Simulation summary

crystal, functional, DLTS peak temp. [K]
Al24Ga12N36 containing zinc as an impurity, "HSE06 level and multiphonon plus radiative capture, with detailed balance", 330
Mg in Al13Ga23N36, "HSE06 level and multiphonon plus radiative capture, with detailed balance", 174
Al8Ga28N36 containing carbon as an impurity, "HSE06 level and multiphonon plus radiative capture, with detailed balance", 488
AlN containing beryllium as an impurity, "HSE06 level and multiphonon plus radiative capture, with detailed balance", 395
Be–P in Al8Ga28N36, "HSE06 level and multiphonon plus radiative capture, with detailed balance", 588
Mg–P complex in Al4Ga31In1N36, "HSE06 level and multiphonon plus radiative capture, with detailed balance", 575
Ba in GaN, "HSE06 level and multiphonon plus radiative capture, with detailed balance", 635
Sr–O complex in Al5Ga31N36, "HSE06 level and multiphonon plus radiative capture, with detailed balance", 303
Sr–O complex in Al4Ga32N36, "HSE06 level and multiphonon plus radiative capture, with detailed balance", 329
Zn–P complex in Ga30In6N36, "HSE06 level and multiphonon plus radiative capture, with detailed balance", 487
Al30Ga6N36 containing strontium as an impurity, "HSE06 level and multiphonon plus radiative capture, with detailed balance", 761